{"formula": "Y2LaF3At6", "sg": "Cm", "xc": "HSE06+D3(BJ)", "theoretical energy band gap [eV]": 2.83}
{"formula": "Y4Se3SCl4", "sg": "Fmm2", "xc": "HSE06+D3(BJ)", "theoretical energy band gap [eV]": 3.29}